Computed values

HSE predicts that Sn substituting for Ti (next to 6 N) in TiMoCN [P-3m1] (1 in 8) has a density of states N(E) averaged over approximately E_F ± 0.4 eV of 0.298 states/eV per atom.
MS0 predicts that a nickel-on-tantalum substitution (Ni_Ta) in TaB2 (tantalum diboride) [P-3m1] (1 in every 18 substituted) has a density of states N(E) averaged over approximately E_F ± 0.4 eV of 0.267 states/eV per atom.
r²SCAN+SOC predicts that Ni substituting for Au (6-fold site) in YAu5 [F-43m] (20% Ni) has a density of states N(E) averaged over approximately E_F ± 0.4 eV of 0.479 states/eV per atom.
r²SCAN+D3(BJ) gives a neutral O interstitial in Ta3Mo2 [P4/mmm] (40-atom cell) a density of states N(E) averaged over approximately E_F ± 0.4 eV of 0.715 states/eV per atom.
GGA-PBEsol predicts that a neutral interstitial boron atom (B_i) in Al7NiTi4 [Immm] (supercell of 36 atoms) has a density of states N(E) averaged over approximately E_F ± 0.4 eV of 0.531 states/eV per atom.
GGA-PBEsol gives InTa3 [P4/mmm] a density of states N(E) averaged over approximately E_F ± 0.4 eV of 0.575 states/eV per atom.
GGA-PBEsol predicts that a neutral N interstitial in SrHf3N4 [P63/mmc] (48-atom cell) has a density of states N(E) averaged over approximately E_F ± 0.4 eV of 0.221 states/eV per atom.
GGA-PBEsol gives IrCuS3 [C2/m] a density of states N(E) averaged over approximately E_F ± 0.4 eV of 0.438 states/eV per atom.
GGA-PBEsol predicts that a neutral vacant molybdenum site (Va_Mo) (next to 5 Se and 1 Te) in a sheet of Mo2Se4Te2Zr (supercell of 27 atoms) has a density of states N(E) averaged over approximately E_F ± 0.4 eV of 0.570 states/eV per atom.
SCAN+rVV10 gives AuPtW [P4/nmm] a density of states N(E) averaged over approximately E_F ± 0.4 eV of 0.415 states/eV per atom.
r²SCAN+rVV10 gives a sulfur-on-nitrogen substitution (S_N) (next to 2 Fe) in Ca2FeN2 [C2/m] (1 in every 12 substituted) (remark: not the ground state; doubtful: the cells may be in different spin or electronic states, so their differences needn't come from the stated change) a density of states N(E) averaged over approximately E_F ± 0.4 eV of 0.175 states/eV per atom, a spin polarisation in the vicinity of the Fermi level of -8.65 %, a total magnetic moment per cell of 16.98 μ_B and a largest local magnetic moment (spin contribution) of 2.582 μ_B.
GGA-PBEsol predicts that a neutral vacant gold site (Va_Au) (next to 5 In and 3 Sn) in Au4In4SbSn3 [P1] (supercell of 36 atoms) has a density of states N(E) averaged over approximately E_F ± 0.4 eV of 0.404 states/eV per atom.